rMS-RPBEl predicts that gamma-germanium nitride in Fd-3m (ε_[001] = -1%, uniaxial) has a volume of 10.0 Å³ per atom.
r2SCAN+SOC predicts that Cu<sub>2</sub>Si<sub>2</sub>S<sub>3</sub>O<sub>3</sub> in Pmm2 has a density of states within about 0.4 eV of the Fermi level of 0.246 states/eV per atom, a largest spin moment on one atom of 0.253 μB and a largest orbital moment on one atom, in size of 0.014 μB.
PBEsol gives Y<sub>2</sub>ZnNiB<sub>2</sub>N<sub>2</sub> in P-4m2 a bulk modulus of 177 GPa.
HSE06 gives In<sub>2</sub>Si<sub>2</sub>S<sub>3</sub>O<sub>3</sub> in P1 (ε_[001] = -2%, uniaxial) a lattice constant a of 5.554 Å, a lattice constant b of 5.751 Å, a lattice constant c of 6.029 Å, a density of 4.183 g/cm³, a mean distance to the nearest neighbour of 1.908 Å and a shortest distance from Si to its first shell of neighbours of 1.627 Å.
PBEsol predicts that HfTiMoNi in P4mm has an elastic constant C33 of 271.4 GPa, an elastic constant C44 of 49.65 GPa, a Drude plasma energy (mean over directions) of 4.533 eV, a Drude plasma energy (in the basal plane) of 4.772 eV, a Drude plasma energy (along c) of 4.015 eV and a resistivity times mean free path, ρλ (mean over directions) of 9.969 10⁻¹⁶ Ω m².
PET-OMat-S (machine-learned potential) gives ZrNb4 in C2/m (on the lattice of TiNb4) a lowest optical phonon at the zone centre (negative if imaginary) of 89.01 cm⁻¹.
HSE06 predicts that NaAgIn<sub>2</sub>S<sub>4</sub> in I-4 (at the lattice parameters of NaAgGa<sub>2</sub>S<sub>4</sub>) has a calculated band gap of 2.47 eV.
TASK gives CrAg3S4 in P-43m (on the lattice of CrAg3Se4) a net moment of 0.14 μB per atom.
PBEsol predicts that NbW2TiC4 in Cmm2 has a density of states within about 0.2 eV of the Fermi level of 0.723 states/eV per atom, a shear modulus (Hill average) of 163.8 GPa, a Young's modulus (Hill average) of 419.4 GPa, a Poisson's ratio (Hill average) of 0.280, a longitudinal speed of sound in a polycrystal of 7.011 km/s and a transverse speed of sound in a polycrystal of 3.874 km/s.
r2SCAN+rVV10 predicts that Au2AgGa in P4/mmm has a resistivity times mean free path, ρλ (in the basal plane) of 8.134 10⁻¹⁶ Ω m² and a resistivity times mean free path, ρλ (along c) of 9.650 10⁻¹⁶ Ω m².
HSE06+D3(BJ) gives Ga<sub>4</sub>TeSe<sub>2</sub>S in Cm a volume of 24.2 Å³ per atom.
HSEsol predicts that Rb<sub>2</sub>AuCl in Fm-3m (at the lattice parameters of Cs<sub>2</sub>AuCl) has a calculated band gap of 3.87 eV.
r2SCAN gives ZnCdSe<sub>2</sub> in Cm an energy of formation of -0.78 eV per atom.
PBEsol gives Na2InGaH4 in Amm2 (+2.4% uniaxial strain along [001]) a lowest optical phonon at the zone centre (negative if imaginary) of -30.56 cm⁻¹.
r2SCAN gives In<sub>3</sub>Ga<sub>2</sub>P<sub>2</sub>Sb<sub>3</sub> in R3m (uniaxial ε_[0001] = +1%, ε<sub>⊥</sub> = 0) a calculated band gap of 0.00 eV.
MACE-MPA-0 (machine-learned potential) gives MgCd<sub>3</sub>SeTe<sub>3</sub> in Pm a lowest optical phonon at the zone centre (negative if imaginary) of 26.16 cm⁻¹.
MACE-MPA-0 (machine-learned potential) predicts that Pb2AlNbO6 in P4/mmm (remark: without LO-TO splitting) has a top optical phonon of 655 cm⁻¹.
PBEsol predicts that Sc3AlSi2 in Immm has a bulk modulus of 98 GPa.
r2SCAN gives FrPtF<sub>6</sub> in R-3m an energy of formation of -1.91 eV per atom.
vdW-DF3-opt2 predicts that B1 indium monoselenide (+2.25% biaxial strain parallel to (001)) has a density of states within about 0.2 eV of the Fermi level of 0.482 states/eV per atom and a mean Fermi velocity of 8.175 10⁵ m/s.
r2SCAN gives Ti<sub>4</sub>CN<sub>3</sub> in I4/mmm a resistivity from phonons at 300 K (in the basal plane) of 12.49 μΩ cm, a resistivity from phonons at 300 K (along c) of 35.74 μΩ cm, an electron-phonon coupling constant λ of 0.459 and an electrons' mean free path at 300 K of 6.449 nm.
mBEEF gives Y<sub>3</sub>PdAg<sub>2</sub> in P4/mmm (at the lattice parameters of Y<sub>3</sub>PdZn<sub>2</sub>) a calculated band gap of 0.00 eV.
PET-OMat-S (machine-learned potential) gives In<sub>5</sub>P<sub>4</sub>Sb in R3m a shear modulus (Hill average) of 26.07 GPa, a Young's modulus (Hill average) of 66.81 GPa, an elastic constant C11 of 88.97 GPa, an elastic constant C12 of 32.70 GPa, an elastic constant C13 of 28.56 GPa and an elastic constant C33 of 101.0 GPa.
mBEEF gives MgPb<sub>3</sub>Se<sub>3</sub>Te in R3m an energy of formation of -0.60 eV per atom.
r2SCAN gives chalcopyrite MgSnAs<sub>2</sub> an energy of formation of -0.42 eV per atom.
r2SCAN gives KLaSn<sub>2</sub>O<sub>6</sub> in Imm2 an energy of formation of -2.34 eV per atom.
rigid-ion Morse (force field) gives Sr<sub>3</sub>Sc<sub>4</sub>O<sub>9</sub> in R-3 (remark: without LO-TO splitting) a top optical phonon of 854 cm⁻¹.
PET-OMAD-S (machine-learned potential) gives CaSr<sub>2</sub>Sb<sub>2</sub> in P-3m1 (remark: without LO-TO splitting) a top optical phonon of 144 cm⁻¹.
r2SCAN gives La6InAgZn4 in I4/mmm (-1.2% uniaxial strain along [001]) a density of states within about 0.4 eV of the Fermi level of 0.916 states/eV per atom, an energy relative to the unstrained cell of 0.337 meV/atom and a uniaxial stress, positive in tension of -0.388 GPa.
PBEsol gives WCoCuAl in P4mm a lowest optical phonon at the zone centre (negative if imaginary) of 149.8 cm⁻¹, a resistivity from phonons at 300 K (in the basal plane) of 18.48 μΩ cm, a resistivity from phonons at 300 K (along c) of 14.54 μΩ cm, an electron-phonon coupling constant λ of 0.257 and an electrons' mean free path at 300 K of 8.265 nm.
BEEF-vdW gives AlB<sub>3</sub>N<sub>3</sub>As in R3m an energy of formation of -0.37 eV per atom.
r2SCAN gives NaSrCdBi in F-43m an energy of formation of -0.56 eV per atom.